Simulation summary

| compound | space group | case | functional | remark | result |
|---|---|---|---|---|---|
| CsRbLi4P2 | Pmm2 | - | rVV10+SOC | doubtful | directionally averaged hole effective mass (harmonic mean) 0.513 m_e |
| MgInGa<sub>4</sub>S<sub>8</sub> | F-43m | -1% uniaxial strain along [111] | PBEsol+D3(BJ) | - | DOS near E<sub>F</sub> (about ±0.4 eV) 0.183 states/eV per atom |
| CdZn3S3Se | R3m | - | DD-RSH-CAM | - | calculated band gap 3.14 eV |
| CdHg2ZnS4 | Cm | -0.5% uniaxial strain along [100] | GGA-PBEsol | without LO-TO splitting | highest phonon wavenumber at q = 0 (without LO–TO splitting) 313 cm-1 |
| Au<sub>3</sub>Sn<sub>6</sub>BiSb<sub>2</sub> | C2/m | - | optB86b-vdW | doubtful: it includes the strain energy of another functional's geometry | mixing enthalpy with respect to R-3m AuSn<sub>2</sub>Sb and R-3m AuSn<sub>2</sub>Bi 0.757 meV per atom |
| Zr<sub>3</sub>Ag<sub>2</sub>AuAl<sub>3</sub> | P-62m | on the lattice of Zr3Rh2AuAl3 | r²SCAN | - | average nearest-neighbor distance 2.701 angstrom; average distance from the Ag site to its 9 nearest neighbors 2.791 angstrom |
| ZrRh<sub>2</sub>Au | P4/mmm | - | HSE | - | calculated band gap 0.00 eV |
| RbLiH2Cl4 | I422 | - | DD-RSH-CAM+SOC | - | calculated band gap 8.11 eV |
| LiHg<sub>2</sub>TlSe<sub>3</sub>S | Cm | - | HSE | doubtful: it includes the strain energy of another functional's geometry | mixing enthalpy with respect to I-42m LiHg<sub>2</sub>TlS<sub>4</sub> and I-42m LiHg<sub>2</sub>TlSe<sub>4</sub> 1.959 meV per atom |
| ScLa<sub>2</sub>Al<sub>2</sub> | Cmmm | - | GGA-PBEsol | - | ΔH<sub>f</sub> -0.20 eV atom⁻¹ |
| TaNb<sub>3</sub>Mo<sub>4</sub> | Pmmm | +1.6% uniaxial strain along [010] | r²SCAN | - | min. optical phonon freq. at Γ (imag. as negative) 95.34 cm-1 |
| Na<sub>2</sub>YBiO<sub>4</sub> | P2/m | at 2.5 GPa | DFT-LDA | - | average volume per atom 13.4 Å³/atom |